First-principles data

Calculations on neutral beryllium on the antimony site (BeSb) in LaBeSbO (P4/nmm) (simulation box of 32 atoms) with DFT (PBE) (remark: doubtful) yield a total spin magnetic moment of the cell of 0.185 Bohr magnetons and a maximum local spin moment of 0.031 Bohr magnetons.

Calculations on a niobium atom occupying a hafnium lattice site (NbHf) in hafnon (hafnium silicate) (Nb doping level: 25%) with DFT (PBE) yield a total spin magnetic moment of the cell of 0.999 Bohr magnetons.

Calculations on a nickel atom occupying a gold lattice site (NiAu) in lithium hexafluoroaurate (R-3) (1 of 4 replaced) with r2SCAN+rVV10 yield a total spin magnetic moment of the cell of 1 Bohr magnetons and a maximum local spin moment of 0.417 Bohr magnetons.

Calculations on a cadmium atom occupying a lead lattice site (CdPb) in cubic antiperovskite Ca3PbO (1 of 8 replaced) with BLYP (remark: doubtful) yield a total spin magnetic moment of the cell of 0.000 Bohr magnetons.